formula; system; method; remark; result
F-exchanged hydroxylated monoclinic HfO2(-111) slab with 2.3 terminal and 2.3 bridging OH nm⁻² and 3.1 F nm⁻² in place of OH; recoil ejection of F from the surface, F atom 1.11 Å below the topmost atom, with 2 F-Hf bonds to the surface, 8.337 eV recoil along the outward surface normal, 1.31 nm² cell, 0 K, single trajectory; r2SCAN molecular dynamics; the fragment may still share charge with the slab where its flight was stopped; "upward displacement of the F atom at 5.99 fs 0.54 Å; upward displacement of the F atom at 12.68 fs 1.07 Å; upward displacement of the F atom at 19.1 fs 1.51 Å; upward displacement of the F atom at 27.88 fs 2.04 Å; upward displacement of the F atom at 36.88 fs 2.51 Å; upward displacement of the F atom at 47.38 fs 3.01 Å"
clean W(110) + 4.7 F/nm²; recoil ejection of F from the surface, F atom 0.12 Å below the topmost atom, with 3 F-W bonds to the surface, 5.452 eV recoil along the outward surface normal, 0.85 nm² cell, 0 K, single trajectory; r2SCAN molecular dynamics; -; "upward displacement of the F atom at 7.45 fs 0.54 Å; upward displacement of the F atom at 16 fs 1.07 Å; upward displacement of the F atom at 24.5 fs 1.51 Å; upward displacement of the F atom at 36.88 fs 2.04 Å; upward displacement of the F atom at 51.63 fs 2.56 Å; upward displacement of the F atom at 64.92 fs 3.01 Å"